| formula | space group | case | theory | result |
|---|---|---|---|---|
| C2Cl3N | Cmc21 | at 3 GPa | r2SCAN+D4 | average electron effective mass 1.21 m₀ |
| Mg3NbIr4 | P4/mmm | - | PBEsol+DMFT | highest long-lived on-site d-electron moment in the paramagnetic (PM) phase 0.046 μB; maximum instantaneous local moment of a d shell 1.672 μB; quasiparticle mass renormalization 1.015 |
| Ti2Rh | I4/mmm, no. 139 | - | GGA-PBEsol | mean atomic volume 14.9 A^3/atom |
| Sr2Cu2SnGe3 | Amm2 | - | r²SCAN | mean atomic volume 21.9 A^3/atom |